{"compound": "clean TiN(100)", "system": "surface Ti atom (bonded to 5 N, and to N of the adsorbate; 0.1 Å below the adsorbate-free surface's top heavy atom) beside intact adsorbed trisilylamine, surface coverage 0.86 nm⁻²", "method": "r²SCAN on r²SCAN+rVV10 geometries", "remark": "at best metastable, as a reacted form is lower", "Bader effective charge of titanium in the ground state [e]": 1.79, "final-state partial charge on Ti from Bader analysis, including the charge of the core hole [e]": 1.42}
{"compound": "pristine (001) facet of C54-type TiSi2", "system": "surface Ti atom (bonded to 8 Si, and to O of the adsorbate; level with the adsorbate-free surface's top heavy atom) beside intact adsorbed MeOH, surface coverage 0.64 nm⁻²", "method": "r²SCAN on r²SCAN+rVV10 geometries", "remark": "the thin slab distorts; the surface is metastable, as it has a lower form", "Bader effective charge of titanium in the ground state [e]": 1.33, "final-state partial charge on Ti from Bader analysis, including the charge of the core hole [e]": 0.93}